DFT results

We ran harmonic transition-state theory on r²SCAN+rVV10//rev-vdW-DF2 on the reaction cyclo[C(C(CH3)2)CHCHC(CH2)CHCH]* + O* → cyclo[C(C(CH2)(CH3))CHCHC(CH2)CHCH]* + OH* on Ru(0001) (remark: the same calculation in rev-vdW-DF2 missed its lab check on barriers; the barrier may be too low, as DFT didn't follow the whole path) and found that its log10(kf/s⁻¹) at 200 °C, per site at unit coverages is -3.0, its log10(kf/s⁻¹) at 300 °C, per site at unit coverages is -0.2, its log10(kf/s⁻¹) at 400 °C, per site at unit coverages is 1.8 and its log₁₀(k_−1/s⁻¹), reverse step, per site with θ = 1 for each reacting adsorbate, T = 300 °C is 1.1. When the reaction CH3CHOH* → CH3CHO* + H* on Mo(110) is calculated with harmonic transition-state theory on r²SCAN+rVV10//rev-vdW-DF2 (remark: the same calculation in rev-vdW-DF2 missed its lab check on barriers), the log10 of the forward rate coefficient in s⁻¹ at 200 °C is 8.5, the log10 of the forward rate coefficient in s⁻¹ at 300 °C is 9.3, the log10 of the forward rate coefficient in s⁻¹ at 400 °C is 9.8 and the log₁₀(k_−1/s⁻¹), reverse step, per site with θ = 1 for each reacting adsorbate, T = 300 °C is -3.9.